Computed values

A Mn interstitial in zinc blende Si₀.₅Ge₀.₅ (ordered alloy, lowest-energy configuration for each charge state) was studied in DD-r2SCAN (remark: not checked against measurements), where its lowest principal value of the elastic dipole (positive if it expands the crystal) (charge +1, Fermi level at the valence band top) equals 3.9 eV, its middle principal value of the elastic dipole (positive if it expands the crystal) (charge +1, Fermi level at the valence band top) equals 5.4 eV and its highest principal value of the elastic dipole (positive if it expands the crystal) (charge +1, Fermi level at the valence band top) equals 5.4 eV.

the reaction Zn(Me-amd)* → Zn* + Me-amd* on Rh(111) (Me-amd: N,N'-dimethylacetamidinate) was studied in harmonic transition-state theory on RPBE//rev-vdW-DF2, where its log10 of the forward rate constant in s⁻¹ (200 °C) equals 12.6, its log10 of the forward rate constant in s⁻¹ (300 °C) equals 12.6, its log10 of the forward rate constant in s⁻¹ (400 °C) equals 12.6 and its log10 of the backward rate constant in s⁻¹ (300 °C, per site at unit coverages) equals 8.5.

Within r2SCAN with a full core hole, an O atom (of a hydroxyl; neighbours Ga at 1.88 Å (which has 4 O), Zn at 2.06 Å (5 O); H at 0.992 Å; 0.99 Å from the defect) at interstitial H (charge +1; as a hydroxyl; nearest metals Zn at 2.3 Å, Ga at 2.4 Å, Zn at 2.8 Å, In at 3.0 Å and Ga at 3.1 Å) in amorphous InGaZnO4 (1 eV broadening, energy scale calibrated to ZnO's measured peak) (remark: such values missed their lab check; a learned potential made the glass; the structure isn't a minimum in HSE06; includes a lasting rearrangement of the glass) is found to have an onset of the O K-edge absorption (where the cross-section reaches 0.25 Mb) of 533.76 eV, a centroid of the O K-edge absorption (over 528 to 548 eV) of 539.32 eV, a peak energy of the O K-edge absorption (1st of 3 peaks) of 535.2 eV, a peak energy of the O K-edge absorption (2nd of 3 peaks) of 537.5 eV and a peak energy of the O K-edge absorption (3rd of 3 peaks) of 539.3 eV.

A Cl atom (bonded to Mo, and to 2 Mo of the surface) of intact adsorbed MoO2Cl2 on bare Mo(110) slab (θ = 0.89 nm⁻²) was studied in PBEsol ΔSCF on r2SCAN+rVV10 geometries (remark: not checked against measurements; partly dissociated, with a bond stretched by over 18%; at best metastable, as a reacted form is lower), where its core-level Cl 2p3/2 binding-energy shift (relative to Cl bonded to Mo in gaseous MoO2Cl2, after adding the adsorbate-free surface's work function) equals -2.85 eV.

Within optB88-vdW//r2SCAN+rVV10, the reaction [C4H10O3Si]H* + Ru(EtCp)2 → [C4H10O3Si]Ru(EtCp)* + EtCpH (Ru(EtCp)2 = bis(ethylcyclopentadienyl)ruthenium) at a full inhibitor layer of butyltrihydroxysilane (bound by Si(nBu)(OH)3 → SiC4H11O3* + H*; 2.8 per nm²), less one molecule per cell, on methylated amorphous SiO2 (a model of SiOCH), with 2.8 Si-CH3 and 1.4 OH per nm² (1.45 nm² cell) (remark: not checked against measurements; an unconfirmed saddle; one patch of a glass that a learned potential made; the slab may have a lower form) is found to have a transition-state energy (relative to the separated reactants) of 0.47 eV and an activation barrier (from the adsorbed state) of 1.66 eV.

Within binary-encounter-Bethe (BEB) theory on Hartree-Fock orbitals with an ωB97M-V threshold, gaseous V(NEtMe)4 (name: tetrakis(ethylmethylamido)vanadium) (remark: not checked against measurements; Hartree-Fock's electronic state may differ from DFT's) is found to have an electron-impact ionization rate coefficient (Maxwellian electrons, kT = 2 eV) of 1.5e-15 m³/s, an electron-impact ionization rate coefficient (Maxwellian electrons, kT = 3 eV) of 9.6e-15 m³/s, an electron-impact ionization rate coefficient (Maxwellian electrons, kT = 5 eV) of 5.7e-14 m³/s and an electron-impact ionization rate coefficient (Maxwellian electrons, kT = 10 eV) of 2.9e-13 m³/s.

The band of the Hf-O stretch of OH bonded to Hf (one mode per cell) at the reacting site after the step O-H* + HfI4 → O-HfI3* + HI on (1̄11) facet of monoclinic HfO₂ hydroxylated to 2.3 terminal and 2.3 bridging OH sites per nm² (1.3 nm² supercell) was studied in GGA-PBEsol (remark: not checked against measurements; the product may have lower forms), where its infrared intensity (per cell, field normal to the surface) equals 8.1 km/mol.

Within r2SCAN with HSE06 band edges, an As atom occupying an O lattice site in zircon (ZrSiO₄) (remark: such peaks were too low in GaN; this method missed its lab check on levels) is found to have an emission peak if radiative (hole capture at charge -1) of 3.10 eV.

Within r²SCAN, the fcc Rh(111) / about 5 Å of melt-quenched TiN / fcc Rh(111) junction (the lowest in energy of 3 small samples, listed from the bottom up, close-packed rows parallel, the two leads aligned) (remark: a learned potential made the glass; the film has reacted with the leads) is found to have a net Bader charge per area of the lower Rh of -4.8 e/nm², a net Bader charge per area of the TiN of 5.8 e/nm² and a net Bader charge per area of the upper Rh of -1.0 e/nm².

the gas-phase dissociative ionization e⁻ + Mo(EtCp)(NO) → Mo(EtCp) + NO⁺ + 2 e⁻ was studied in PBE0-D3(BJ)//ωB97X-D3(BJ) (remark: not checked against measurements; a ground state's spin is unsure), where its thermochemical threshold energy at 0 K equals 13.17 eV.

Within HSE, Heusler Ni₂VAl (relaxed using the r2SCAN functional) (remark: the lattice has imaginary phonons at 295 K in one or more functionals) is found to have a product ρλ of resistivity and mean free path (constant mean free path) of 11.6 ×10⁻¹⁶ Ω m².

The reaction Si-O + H2O → Si-OH + H-O of one molecule with one Si-O bond in amorphous SiO_x (x = 1.75) in a supercell of composition Si₄₀O₇₀ (minimum from a search over such bonds) was studied in r2SCAN+rVV10 (remark: this method missed its lab check on reaction energies; the glass is a bond-switching model), where its reaction energy (from the free gas and the empty glass, negative if favourable) equals -0.71 eV.